Calculated properties

tetragonal HfSb2(101) slab (I4/mcm), 4.5 Å film by optB88-vdW (remark: doubtful: it includes the strain energy of another functional's geometry) → surface energy 1.01 J m-2
orthorhombic Ir3Cr(001) slab (Pmmn), 9.3 Å film by PET-OMat-S (machine-learned potential) → surface energy 2.62 J m-2
tetragonal Ga2SbS4(100) slab (I4/m), 7.2 Å film by DFT (PBEsol) → surface energy 0.20 J m-2
hexagonal Pt3W(10-10) slab (P63/mmc), 9.5 Å film by PET-MAD-S 1.6 (machine-learned potential) → surface energy 1.78 J m-2
tetragonal ZnAgMg2Ba(100) slab (I4mm), 6.8 Å film by MS0 (remark: doubtful: it includes the strain energy of another functional's geometry) → surface energy 0.68 J m-2
rhombohedral HfCuNS(11-20) slab (R-3m), 5.4 Å film by PET-OMat-S (machine-learned potential) → surface energy 1.06 J m-2
orthorhombic AlCsCl4(100) slab (Pnma), 11.6 Å film by PET-OMat-S (machine-learned potential) → surface energy 0.06 J m-2
tetragonal Ag5MgSr(100) slab (I-4m2), 3.6 Å film by MS-B86bl (remark: doubtful: it includes the strain energy of another functional's geometry) → surface energy 0.84 J m-2